First-principles data

compound & space group & system & functional & remark & result \\
\hline
isolated Ta adatom at the A step of stepped Cu(111) (square microfacet) & - & - & transition-state theory on PBEsol with r2SCAN+rVV10's prefactor & the same calculation in r2SCAN+rVV10 missed its lab check on barriers; the adatom is metastable, as it's lower once it enters or rearranges the surface; functionals disagree on its spin & rate per path of descending the step by a hop (25 °C) 6.4e-09 s⁻¹; rate per path of descending the step by a hop (100 °C) 8.7e-05 s⁻¹; rate per path of descending the step by a hop (250 °C) 4.5 s⁻¹; rate per path of descending the step by a hop (400 °C) 1800 s⁻¹ \\
R3m-structured InGaZnO4 with 4.9×10²⁰ Si atoms per cubic centimeter in place of 4% of its Zn atoms & - & Ga/Zn layer-ordered crystal, periodic neutral dopants on Cs sites, pristine r2SCAN cell, no SOC & TASK on r2SCAN geometries & not checked against measurements & band velocity relative to the undoped band's (corrected for the array's band folding, at the Fermi surface) 1; spectral weight kept by the unfolded band (at the Fermi surface) 96 %; share of the band on Si (at the Fermi surface) 0.1 %; share of the band on the replaced atom before doping (at the Fermi surface) 0.3 % \\
the reaction SiFI3* → SiI3* + F* on Si-terminated HfSi(210) (axes b < c < a) & - & - & RPBE//rev-vdW-DF2 & it probably has a faster way to split & energy of the transition state relative to the gas-phase reactant -0.01 eV \\
reduced-density amorphous InGaZnO4 (ρ = 4.75 g cm⁻³) & - & In atom (neighbours O at 2.07, 2.12, 2.17, 2.20 and 2.22 Å; nearest metal Zn at 2.89 Å; 3.71 Å from the defect) at an O vacancy holding one H (charge 0; as H on metal; the missing O was bonded to 3 In; nearest metals In at 1.8 Å, In at 2.0 Å, In at 2.2 Å, Zn at 3.1 Å and Zn at 3.3 Å) & HSE06 on r2SCAN geometries & a learned potential made the glass; it may ionize in a larger cell; this form is never the stable one in HSE06 & net s spin on the atom (in its PAW sphere) 0.001 electrons; net p spin on the atom (in its PAW sphere) 0.000 electrons; net d spin on the atom (in its PAW sphere) 0.000 electrons \\
α-cristobalite SiO2(101) at a hydroxyl coverage of 4.9 nm⁻² (one OH per silanol Si) & - & reaction O-AlMe2* + H2 → O-AlHMe* + CH4 (co-reactant's ligand exchange; following O-H* + AlMe3 → O-AlMe2* + CH4; the grafted Al is bonded to one O and one OH of the surface), simulation cell of area 1.63 nm² & r2SCAN+rVV10 & - & H-C distance at the transition state (a bond that the reaction forms) 1.45 Å; Al-H distance at the transition state (a bond that the reaction forms) 1.74 Å; H-H distance at the transition state (a bond that the reaction breaks) 1.09 Å; Al-C distance at the transition state (a bond that the reaction breaks) 2.11 Å; lower bound on the transition state's imaginary frequency 1260 cm-1 \\
gas-phase oxidative addition CuCp + SiH2Cl2 → CuH(SiHCl2)Cp & - & - & ωB97X-D3(BJ) & - & Hirshfeld charge on the Cu in the first reactant 0.42 e; Si-H distance (reacting bond in the second reactant) 1.47 Å; Si-H Mayer bond order (reacting bond in the second reactant) 0.94; Hirshfeld charge on the Si in the second reactant 0.35 e \\
elementary step CH3C(CH2)(CH3)NH2* + O* → CH3C(CH)(CH3)NH2* + OH* on W(110) & - & - & rev-vdW-DF2 & not checked against measurements & reaction energy (each species adsorbed separately) 0.55 eV \\
vapor-phase conversion of Ir(CH2CHCH2)(CO)2 into IrH(CH2CHCH2)I(CO)2 via HI oxidative addition & - & - & CCSD(T)//ωB97X-D3(BJ) & the same calculation in ωB97M-V missed its lab check on activation energies; its basis overbinds saddles with such heavy atoms, so the barrier is probably too low & activation enthalpy at 298 K (from separated reactants, singlet path) -25.4 kJ/mol \\
Li interstitial in a-HfAl2O5 & - & midgap Fermi level & r2SCAN+rVV10 on r2SCAN geometries & not checked against measurements; a learned potential made the glass & most stable charge state 1 e \\
amorphous oxide with a metal composition of In:Ga:Zn = 3:2:1 & - & Zn atom (bonded to 5 O; to 4 O without the defect; 3.77 Å from the defect) at interstitial H (charge -1; as a hydroxyl; nearest metals Ga at 2.3 Å, Zn at 2.6 Å, In at 2.7 Å, Ga at 2.7 Å and Ga at 3.0 Å) & HSE06 on r2SCAN geometries & such values missed their lab check; a learned potential made the glass; it may ionize in a larger cell; metals trap two of the electrons, and in HSE06 such forms are almost never as stable as charge +1 & quadrupole coupling C_Q of ⁶⁷Zn -18.1 MHz \\
aqueous reaction H2O + H10Si5 (SMILES [SiH2]1[SiH2][SiH2][SiH2][SiH2]1) → SiH2(OH)(SiH2SiH2SiH2SiH3) & - & purely implicit solvation in pure water, undissociated molecules at 1 M & PBE0-D3(BJ)/SMD//B3LYP-D4 & checked against only a few measurements & Gibbs energy of reaction at 25 °C -34.1 kJ/mol \\
zinc-blende GaAs & F-43m & interstitial Ti, charge +1, 3 unpaired electrons, no free-carrier scattering, 1e20 defects/cm³, 300 K, relaxation-time approximation & r2SCAN + T-matrix and Boltzmann transport & this method missed its lab check on dopants that give free carriers; the defect's scattering is probably a little low; leaves out scattering by the defect's spin or reorientation & phonon frequency (below which 50% of the heat is carried) 1.4 THz; phonon mean free path (below which 50% of the heat is carried) 290 nm \\